Calculated properties

Calculations on NbPdSi (P$\bar{6}$2m) with PBEsol yield an electronic DOS in a window of about ±0.2 eV centered on the Fermi energy of 0.831 states/eV per atom, a VRH shear modulus G of 103.8 GPa, an E$_{VRH}$ of 267.6 GPa, an elastic constant C$_{11}$ of 343.1 GPa, an elastic constant C$_{12}$ of 140.9 GPa and an elastic constant C$_{13}$ of 162.2 GPa.